Simulation summary

According to r2SCAN meta-GGA, a Si vacancy with added 3 H near the interface of SiO2 on 4H-SiC(11-20) (2.3 Å into the 4H-SiC from interface 1) (remark: one site in one model; not checked against measurements) has a binding energy (positive if bound) relative to 3 free H atoms (Fermi level at the CBM of 4H-SiC) of 11.59 eV.